Computed values

At the DFT-PBEsol level, antiperovskite AuK3O shows a lowest optical-branch frequency at the BZ center (negative for an imaginary mode) of 45.58 cm^-1.
At the DFT-PBEsol level, Al2InScN4 (space group No. 115) (+2.4% biaxial strain in the (100) plane) shows a lowest optical-branch frequency at the BZ center (negative for an imaginary mode) of 114.5 cm^-1, a lattice thermal conductivity (κxx + κyy + κzz)/3 at room temperature of 53.31 W/(m·K), a lattice thermal conductivity perpendicular to the c axis at room temperature of 68.82 W/(m·K), a κph ∥ c at room temperature of 22.27 W/(m·K) and an average κL at room temperature (isotopically pure) of 53.47 W/(m·K).
According to DFT-r2SCAN, CaSrAsI (space group No. 160) has a lowest optical-branch frequency at the BZ center (negative for an imaginary mode) of 58.34 cm^-1, a lattice thermal conductivity (κxx + κyy + κzz)/3 at room temperature of 1.803 W/(m·K), a lattice thermal conductivity perpendicular to the c axis at room temperature of 2.165 W/(m·K), a κph ∥ c at room temperature of 1.078 W/(m·K) and an average κL at room temperature (isotopically pure) of 1.810 W/(m·K).
At the DFT (LDA) level, Bi4Sb2S3 (space group No. 164) (+2.25% biaxial strain in the (0001) plane) shows a lowest optical-branch frequency at the BZ center (negative for an imaginary mode) of -65.51 cm^-1.
At the SevenNet-0 (machine-learned potential) level, InScRbCsO4 (space group No. 10) shows a lowest optical-branch frequency at the BZ center (negative for an imaginary mode) of 48.04 cm^-1.
According to DFT-PBEsol, AlB2-type ZrB2 (+3% shear strain between [0001] and [1-100]) has a lowest optical-branch frequency at the BZ center (negative for an imaginary mode) of 439.0 cm^-1, an electron-phonon coupling constant λ of 0.115 and an average distance an electron travels between collisions at room temperature of 49.82 nm.
According to r²SCAN+D3(BJ), CdI2-type ZrTe2 (+3% uniaxial strain along [11-20], other dimensions held) has a lowest optical-branch frequency at the BZ center (negative for an imaginary mode) of 103.1 cm^-1.
At the GFN1-xTB (tight binding) level, Cu8Ag (space group No. 139) shows a lowest optical-branch frequency at the BZ center (negative for an imaginary mode) of 37.51 cm^-1.
According to DFT-PBEsol, Rh5W3 (space group No. 38) (at 6 GPa) has a lowest optical-branch frequency at the BZ center (negative for an imaginary mode) of 105.2 cm^-1.
At the DFT-PBEsol level, BiCoMgK3O6 (space group No. 5) shows a lowest optical-branch frequency at the BZ center (negative for an imaginary mode) of 109.2 cm^-1.
According to DFT-PBEsol, AgCsTe (space group No. 187) has a lowest optical-branch frequency at the BZ center (negative for an imaginary mode) of 55.64 cm^-1.
According to PET-OMat-S+D3(BJ) (machine-learned potential), ordered Rb0.5Li2.5Bi (space group No. 156) has a lowest optical-branch frequency at the BZ center (negative for an imaginary mode) of 27.89 cm^-1.
At the r²SCAN+D3(BJ)-ATM level, BiScCsH (space group No. 156) shows a lowest optical-branch frequency at the BZ center (negative for an imaginary mode) of 49.52 cm^-1, a one-third of the trace of the high-frequency dielectric tensor of 5.961 and a n∞ (orientational average) of 2.442.
At the DFT-HSE06 level, LaCu2Zn2 (space group I4/mmm) (+1% biaxial strain in the (110) plane) shows a lowest optical-branch frequency at the BZ center (negative for an imaginary mode) of 93.87 cm^-1.
At the DFT-PBEsol level, Zn2Sn2MgO5 (space group No. 160) shows a lowest optical-branch frequency at the BZ center (negative for an imaginary mode) of -40.13 cm^-1.
According to DFT-PBEsol, GaAg2CaS4 (space group No. 121) has a lowest optical-branch frequency at the BZ center (negative for an imaginary mode) of 14.32 cm^-1.